Calculated properties

Task: estimate the HSE06 hybrid DFT result for interstitially incorporated C close to where the SiO2 film meets the 4H-SiC(1-100) substrate (0.9 Å into the 4H-SiC from interface 1, bonded to 3 C at charge +2, bonded to 3 C + 1 Si at charge -2) (remark: one site in one model; one charge is only metastable; includes a wider rearrangement of the stack; the defect moves or rebonds away from this site; this method missed its lab check).
Answer: fixed-geometry -2 → -1 level above the valence-band edge of 4H-SiC 2.78 eV, relaxation energy after the vertical transition from charge -2 to -1 0.65 eV and ΔQ between the relaxed geometries of charge states -1 and -2 1.4 amu^½ Å

Task: estimate the HSE06 on r²SCAN geometries result for the O atom (of those within 4 Å) whose 1s level changes most at an O vacancy (charge +2) in low-density amorphous InGaZnO4 (5.24 g/cm³) (remark: such values missed their lab check; a learned potential made the glass; some sites aren't minima in HSE06; most sites include a lasting rearrangement of the glass).
Answer: ¹⁷O C_Q magnitude (mean of the 4 sites with 2 In and 1 Zn neighbors) 4.90 MHz

Q: What does ωB97X-D3(BJ) give for gaseous SbH(tBu)2 (name: bis(tert-butyl)hydridoantimony)?
A: The Sb–H distance (center to ligand) is 1.709 Å, the Sb–C distance (center to ligand) is 2.178 Å, the ∠C–Sb–C is 106 ° and the angle between the Sb–C and Sb–H bonds is 94 °.

Q: What does r2SCAN meta-GGA give for an O atom (bonded to 3 Ga at 1.89 to 1.92 Å) in amorphous GaZnO_x (Ga/Zn = 5/1) (non-defective cell, melt-quench realization 8) (remark: such values missed their lab check; a learned potential made the glass)?
A: The ¹⁷O C_Q is 5.82 MHz and the η (EFG) is 0.05.

Task: estimate the detailed balance with unit sticking on r²SCAN+rVV10//rev-vdW-DF2 result for SiF4 on the (100) surface of iridium (remark: the same calculation in rev-vdW-DF2 missed its lab check on binding energies).
Answer: desorption rate constant at 200 °C, log10(k/s⁻¹) 11.9, desorption rate constant at 300 °C, log10(k/s⁻¹) 12.3 and desorption rate constant at 400 °C, log10(k/s⁻¹) 12.6

Task: estimate the CCSD(T)//ωB97X-D3(BJ) result for the gas-phase dissociation SnCl2(NEtMe) → SnCl2 + NEtMe (remark: not checked against measurements).
Answer: dissociation energy at 0 K 1.07 eV

Task: estimate the r²SCAN+rVV10 result for the reaction O-H* + Ti(NMe2)4 → O-Ti(NMe2)3* + HNMe2 (first ligand exchange) on Si(100)-(2×1), with one OH and one H on each dimer, and every OH on the same side of the row (1.18 nm² cell) (remark: not checked against measurements).
Answer: ΔE_ads of the pre-reaction complex (negative when bound) -1.01 eV, reaction energy from separated reactants to separated products -1.43 eV, reaction energy ΔE at the best site sampled, with reactants and products at infinite separation -1.54 eV, ΔE_rxn from separated reactants to products still adsorbed on the surface -2.09 eV and E_des of the gas-phase product 0.66 eV

Task: estimate the r²SCAN+rVV10 result for a short-circuited SrVO3/PbZr0.5Ti0.5O3/SrVO3 (001) capacitor with a tetragonal P4mm film and SrO-terminated electrodes (17 cation planes thick, ending in (Zr,Ti)O2, ordered alloy, cubic perovskite SrVO3 strained to fit the film, abrupt single-domain model, at the interface that the polarization points away from) (remark: not checked against measurements).
Answer: density of atomic contacts across the interface between film-side Zr and electrode-side O 3.1 per nm², minimum distance between Zr in the film and O in the electrode 2.25 Å, mean interfacial bond length between film Zr and electrode O 2.25 Å, density of atomic contacts across the interface between film-side Ti and electrode-side O 3.1 per nm², minimum distance between Ti in the film and O in the electrode 2.31 Å and mean interfacial bond length between film Ti and electrode O 2.31 Å

Q: What does HSE06 hybrid DFT give for Si on the In site next to O on the P site in zinc-blende InP (charge +1, spin 1/2, about Cs symmetry, nucleus: In with 4 P at 2.55 to 2.58 Å, 4.17 Å from the atom with the most spin, mean of 2 alike) (remark: this charge is never the stable one)?
A: The Voronoi spin population of the atom is 0.009 electrons, the N_s↑ − N_s↓ in the atom's PAW sphere is 0.002 electrons, the integrated p spin density inside the atomic PAW sphere is 0.005 electrons and the atomic d spin population ρ_d (PAW sphere) is 0.002 electrons.

Task: estimate the HSE06 on r²SCAN geometries result for an O atom (bonded to 4 Ga; to 3 Ga without the defect; 3.30 Å from the defect) at interstitial H (charge +1; as a hydroxyl; nearest metals Ga at 2.3 Å, Ga at 2.6 Å, Ga at 2.7 Å, Ga at 2.7 Å and Ga at 2.9 Å) in Ga2O3 with an amorphous structure (remark: such values missed their lab check; a learned potential made the glass).
Answer: ¹⁷O C_Q -3.25 MHz

Task: estimate the rev-vdW-DF2//r²SCAN+rVV10 result for α-cristobalite SiO2(101) with 4.9 Si-H per nm² and adsorbed NH2 (coverage 0.61 per nm², reacted: its N on 1 Si, H came loose from the slab, and in the surface 1 Si-H bond opened) (remark: not checked against measurements; other products may be lower).
Answer: reactive adsorption energy relative to the gas-phase molecule (negative = exothermic) -0.82 eV

Q: What does DD-RSH-CAM give for Sr on the Ge site in cristobalite-like GeSe2 in I-42d, No. 122 (remark: a further charge may be stable)?
A: The minimum stable charge q_min is -2 e.

Q: What does ωB97M-V//ωB97X-D3(BJ) give for gaseous MnEt(CO)3 (name: tricarbonyl(ethyl)manganese) (remark: not checked against measurements; a ground state's spin is unsure)?
A: The adiabatic ionization energy (rearranged cation) is 6.85 eV.

Q: What does rev-vdW-DF2 on r²SCAN+rVV10 geometries give for the reaction Ge-Ge + HCl → Ge-Cl + H-Ge of one molecule with one Ge-Ge bond in amorphous-phase GeSe (lowest obtained in a survey of bonds of the same type) (remark: the same calculation in r2SCAN+rVV10 missed its lab check on reaction energies; a learned potential made the glass)?
A: The energy of reaction from the separated gas molecule and glass, negative when energetically favored is -0.40 eV.

Task: estimate the one-shot HSE06 on r²SCAN+rVV10 orbitals and geometries result for a free-standing (101) slab of polar orthorhombic (Pca21) HfO2 with 8 cation layers (polar axis ∥ c, O→N substitution on the (+) face and H⁺ added on the (−) face, 1 each per cell (36 Å²)) (remark: not checked against measurements; the bare film is only metastable).
Answer: energy of reaction of NH3 with the clean slab to give surface charges and H2O, per charge pair (negative if downhill) -0.055 eV

Q: What does CCSD(T)//ωB97X-D3(BJ) give for gas-phase ligand exchange between SiHCl3 and SiF4 to form SiCl3F and SiHF3 (remark: not checked against measurements)?
A: The ΔH of reaction at 298 K is 6.8 kJ mol⁻¹.